Simulation summary

Task: estimate the HSE result for orthorhombic Dy₂SiO₄Se (No. 57) (remark: 4f levels left out).
Answer: computed band gap 3.72 eV

Task: estimate the HSE result for tetragonal Ra₂AgScO₄ (No. 123).
Answer: computed band gap 3.27 eV

Task: estimate the r²SCAN result for tetragonal Y₂Ga₉Al (No. 123).
Answer: computed band gap 0.00 eV

Task: estimate the r²SCAN result for tetragonal ZnSc₅Se₄ (No. 87).
Answer: computed band gap 0.00 eV

Task: estimate the HSE result for cubic Ag₃CrSe₄ (No. 215).
Answer: computed band gap 0.00 eV

Task: estimate the r²SCAN result for orthorhombic Ba₂AuGeSi₂ (No. 69).
Answer: computed band gap 0.00 eV

Task: estimate the r²SCAN result for tetragonal V₅W₂Mo (No. 139).
Answer: computed band gap 0.00 eV

Q: What does r2SCAN+U give for monoclinic Na₃LiNp₂O₆ (No. 12)?
A: The computed band gap is 1.89 eV.

Task: estimate the HSE result for rhombohedral Rb₄HgBi₂ (No. 166).
Answer: computed band gap 0.93 eV

Task: estimate the HSE result for monoclinic Sr₂YSbO₆ (No. 14).
Answer: computed band gap 5.78 eV

Task: estimate the HSE result for monoclinic Y₂TeSeS (No. 12).
Answer: computed band gap 2.44 eV

Task: estimate the r²SCAN result for cubic Zr₃Ni₃As₄ (No. 220).
Answer: computed band gap 0.90 eV

Q: What does HSE give for orthorhombic CrMn₂Si₆ (No. 21)?
A: The computed band gap is 0.32 eV.

Q: What does HSE give for trigonal SrErInBr₆ (No. 163) (remark: 4f levels left out)?
A: The computed band gap is 3.89 eV.

Q: What does HSE give for monoclinic Al₂GeO₄(OH)₂ (No. 15)?
A: The computed band gap is 6.30 eV.

Task: estimate the r²SCAN result for Cu4O(PO4)2 (Pnma).
Answer: computed band gap 1.09 eV

Task: estimate the r²SCAN result for La3Ir8Sn (R3m).
Answer: computed band gap 0.00 eV

Task: estimate the HSE result for monoclinic Cu₅SbCl₁₂ (No. 12).
Answer: computed band gap 0.57 eV

Task: estimate the HSE result for monoclinic NdTa₃O₉ (No. 11) (remark: 4f levels left out).
Answer: computed band gap 4.81 eV

Q: What does HSE give for CsScP2Se7 (C2)?
A: The computed band gap is 2.18 eV.

Task: estimate the HSE result for hexagonal Ca₅P₃F (No. 193).
Answer: computed band gap 1.33 eV

Q: What does HSE give for orthorhombic La₃AtO₇ (No. 63)?
A: The computed band gap is 2.90 eV.

Task: estimate the HSE result for monoclinic Cs₂CoBr₂F₂ (No. 12).
Answer: computed band gap 4.72 eV

Task: estimate the HSE result for triclinic PaICl₆ (No. 2).
Answer: computed band gap 2.82 eV